crystal	symmetry	system	experiment	theory	calculated band gap [eV]
chalcopyrite copper aluminum ditelluride	-	+3% biaxial strain in the (001) plane, other dimensions held	unstrained CuAlTe2 (I-42d): band gap = 2.06 eV (approximate)	B3LYP	2.20
RbKBa2Sb2	P-6m2, hexagonal	-	-	MN12-SX	0.90
SrMnGa	P4/nmm, tetragonal	-	-	HISS	0.00
Pb2CPNIBr	Pm	-	-	DD-r2SCANH	2.76
Zr3TiO8	P-43m, cubic	-1.2% biaxial strain in the (001) plane	-	DD-r2SCANH	5.58
Al4B2N2As3P	P1, triclinic	at 5 GPa	-	evGW0@r2SCAN	0.93
Co2Al2Sn	P-3m1, trigonal	-	-	DFT-HSE06	0.00
CoAu2In2	P3m1, trigonal	-	-	r2SCAN+SOC	0.00
9R-zinc sulfide	-	-	ZnS (sphalerite, F-43m): band gap = 3.6 eV (at Γ)	TASK	3.93
Ge4SnS3Te2	R3m, rhombohedral	-	-	optB88-vdW	0.51
YScAu2Pb2	P3m1, trigonal	-	-	DFT-PBEsol	0.00
Sc2Co3Al	P63/mmc, hexagonal	-	-	DFT-HSE06	0.00
Zr3Pt2S7Se3	P3m1	-	-	r2SCAN0	1.53
hafnium monosilicide	F-43m, cubic	-	-	DFT-HSE06	0.54
Ag3GeF7	R3m, rhombohedral	-	-	DFT (LDA)	0.61
Mn2C	Pnnm	spins up-up-down-down	-	DFT (LDA)	0.00